DFT results

two-dimensional GeS monolayer with the SnS-type lattice, at -2% strain along the zigzag axis with the other axis held, uniform polarization reversal at fixed lattice / r2SCAN+rVV10 (remark: not checked against measurements; the gap closes away from the polar form, so it's sensitive to the k-mesh) / switching barrier 622.98 meV per 4-atom cell
2D SnS (monolayer, SnS prototype), at +2% strain along the armchair axis with the other axis held, uniform polarization reversal at fixed lattice / r2SCAN (remark: not checked against measurements) / switching barrier 208.98 meV per 4-atom cell
two-dimensional SnTe monolayer with the SnS-type lattice, at +2% biaxial strain, uniform polarization reversal at fixed lattice / HSE06 on r2SCAN+rVV10 geometries (remark: not checked against measurements; not at this method's own saddle) / switching barrier 22.81 meV per 4-atom cell
an SnS-type monolayer of GeSe, at +2% biaxial strain, uniform polarization reversal at fixed lattice / PBEsol (remark: not checked against measurements) / switching barrier 36.97 meV per 4-atom cell
two-dimensional SnSe monolayer with the SnS-type lattice, at +1% biaxial strain, uniform polarization reversal at fixed lattice / r2SCAN (remark: not checked against measurements) / switching barrier 131.94 meV per 4-atom cell